Simulation summary

- P for Si in plane 2 (site 4, with 4 Si as neighbours) at a contact of amorphous Pt0.50Si0.50 on Si, sample 2: PET-MAD (a learned potential, unrelaxed) segregation energy E<sub>seg</sub> from the bulk -0.394 eV
- substitutional P on Si site 4 (8 Ti and 1 Si neighbors) in the film of the amorphous Ti<sub>0.50</sub>Si<sub>0.50</sub>/Si contact (sample 23): PET-MAD (a learned potential, unrelaxed) segregation energy E<sub>seg</sub> from the bulk -0.976 eV
- boron dopant replacing germanium at site 7 of plane 2, next to 1 Ti, 2 Ge and 1 Si atoms, in an amorphous Ti<sub>0.50</sub>(Si,Ge)0.50 contact to Si<sub>0.5</sub>Ge<sub>0.5</sub> (wide sample 9): r2SCAN (VASP, relaxed) segregation energy E<sub>seg</sub> from the bulk 0.74 eV, electron Schottky barrier shift Δφ<sub>Bn</sub> 0.0656 eV, volume increase due to the dopant -7.95 Å³
- In impurity occupying Si site 1 in layer 1 of an amorphous Ti<sub>0.50</sub>Si<sub>0.50</sub> contact to Si (1 Ti and 4 Si neighbors, wide sample 2): PET-MAD (a learned potential, unrelaxed) segregation energy E<sub>seg</sub> from the bulk -0.323 eV